Calculated properties

According to transition-state theory on PBE0-D3(BJ)//ωB97M-V, the gas-phase reaction Zr(OMe)3(OiPr) → ZrH(OMe)3 + Me2CO (remark: not checked against measurements; the saddle lies below the separated products) has a log10(k∞/s⁻¹) at 200 °C of -8.0, a log10(k∞/s⁻¹) at 300 °C of -4.3 and a log10(k∞/s⁻¹) at 400 °C of -1.6.
At the ωB97M-V//ωB97X-D3(BJ) level, gaseous MoCl (name: molybdenum monochloride) (remark: not checked against measurements) shows an ionization energy without geometry relaxation of 8.03 eV, an adiabatic IP of 7.99 eV and an EA_v of 0.92 eV.